DFT results

r²SCAN run on β-diniobium carbide finished: computed energy band gap = 0.0 eV [experiment: NbC0.5 (alloy, orthorhombic): band gap 0 eV (a metal, no gap)]
derived from AMSET without the carriers' screening of phonons (r2SCAN's bands fitted to HSE06's, with spin-orbit coupling), and from the phonons' Boltzmann equation (r2SCAN+rVV10) run on ZnAlAsS (space group R3m) finished: figure of merit zT at 600 K and optimal electron doping, with κ_l scaled from its 300 K value = 0.041
at 0 K, the Pockels tensor run on monoclinic V₂O₅ (vanadium(V) oxide) (space group C2/m) finished: largest component of the clamped Pockels tensor = 0.00 pm/V, maximum clamped EO figure of merit n³r/ε_r (ε_r in the field direction) = 0.00 pm/V, maximum clamped electro-optic figure of merit n³r = 0.0 pm/V
r2SCANh run on BaTe2O6 (space group Cmcm) finished: high-frequency dielectric constant = 3.95, frequency of the softest optical mode at the Brillouin-zone center = 45 cm^-1, max. Gamma-point phonon frequency (incl. LO/TO splitting) = 831 cm^-1
r2SCAN+rVV10 run on tetragonal ordered Cd₀.₅Zn₀.₅PbAs₂ (space group I4̄) finished: volume = 28 Å^3/atom
HSE06 run on orthorhombic GeO (germanium monoxide) (space group P2₁2₁2₁) finished: lattice thermal conductivity along the a axis at room temperature from the Boltzmann transport equation with HSE06 = 2.71 W/(m K), phononic thermal conductivity κ_ph parallel to the crystallographic b axis at room temperature from the BTE at the HSE06 level = 2.67 W/(m K), c-axis κ_l at room temperature obtained by solving the BTE at the HSE06 level = 2.86 W/(m K), MFP below which phonons contribute 50% of κ_lat at room temperature (HSE06, BTE) = 17.8 nm, average lattice thermal conductivity without isotope scattering at room temperature from the Boltzmann transport equation using HSE06 = 2.79 W/(m K), relative contribution of four-phonon processes to the scattering of heat-carrying modes at room temperature, from the Boltzmann transport equation with HSE06 = 5.2 %
r2SCAN+rVV10 run on Bi2AsS2 (space group C2/m) finished: volume = 26 Å^3/atom
r²SCAN run on orthorhombic Ca₃PdSi₃ (space group Cmcm) finished: magnetic moment per atom = 0.0 μB/atom
r2SCAN+rVV10 run on orthorhombic Rb₂Pd₃S₄ (space group Fmmm) finished: magnetic moment per atom = 0.0 μB/atom
HSE06 run on stannite Cu2CdSiTe4 (space group I-42m) finished: magnetic moment per atom = 0.0 μB/atom
r²SCAN run on tetragonal SrGa₂Te₄(211) slab (space group I4̄) finished: γ_surf = 0.4 J/m²
linear response in r2SCAN run on Sc4Se3S (space group R-3m), spin-orbit: if heavy finished: dimensionless e-ph coupling constant = 0.63
r²SCAN run on Hf5O2N5 (space group C2/m), (101) surface finished: work function Φ = 3.6 eV
AMSET (on r2SCAN's bands) run on rhombohedral Mg₂CdWO₆ (space group R3) finished: μ_e in the photodiode = 8.6 cm² V⁻¹ s⁻¹, μ_h (photodiode) = 12.8 cm² V⁻¹ s⁻¹
r²SCAN run on BeAl2S4 (space group I-4), temperature: 300 finished: highest principal lattice thermal conductivity (LTC) at room temperature from an r2SCAN phonon BTE calculation = 26.67 W/(m K), lattice contribution to the thermal conductivity at room temperature (directional average, single isotope per element, r2SCAN + BTE) = 24.22 W/(m K), r2SCAN BTE 4ph share of heat-carrying phonon scattering at room temperature = 4.5 %, mean free path above which phonons carry half of the heat at room temperature (Boltzmann transport, r²SCAN) = 105.7 nm, κ_lat along the a axis at room temperature from the phonon Boltzmann equation in r2SCAN = 22.45 W/(m K), phonon thermal conductivity along b at room temperature from r²SCAN Boltzmann transport calculations = 22.45 W/(m K)
r2SCAN+rVV10 run on hexagonal Ba₂Mn₂Bi₂O (space group P6₃/mmc) finished: E_form = -1.3 eV atom⁻¹
r²SCAN run on Ra3ZnO4 (space group R-3c), (0001) surface finished: γ_surf = 0.5 J/m²
full matrix elements in PBEsol, on HSE06's bands run on orthorhombic SrZn₂O₃ (space group Immm) finished: μ_e from full e–ph matrix elements = 130 cm² V⁻¹ s⁻¹
r2SCAN+rVV10 run on tetragonal BaCo₂N₂ (space group I4/mcm) finished: shear modulus G = 29 GPa, elastic modulus (E) = 79 GPa
r²SCAN run on trigonal InSn₂Te₃ (space group P3̄m1) finished: theoretical density = 6.46 g/cm³, energy above the convex hull of competing phases = 44 meV per atom, atomization energy per atom = 2.91 eV atom⁻¹, N(E_F) = 0.36 per eV per atom
an optimally tuned hybrid with spin-orbit coupling run on chalcopyrite AgAlSe2 (space group I-42d) finished: computed energy band gap = 2.9 eV [experiment: band gap 2.55 eV (chalcopyrite)]
HSE06 run on orthorhombic BaW₂O₆ (space group Cmcm) finished: magnetic moment per atom = 0.1 μB/atom
r²SCAN run on monoclinic Zr₆ON₅ (space group C2/m) finished: theoretical density = 7.25 g/cm³, energy above the convex hull of competing phases = 53 meV per atom, atomization energy per atom = 7.14 eV atom⁻¹, N(E_F) = 0.37 per eV per atom
r2SCAN+U run on rhombohedral LiVF₃ (space group R3c) finished: site magnetic moment (max.) = 2.28 μ_B, saturation magnetisation μ_0M_s = 0.64 T, ferromagnetic stabilization energy relative to the lowest competing magnetic order = 1 meV per magnetic atom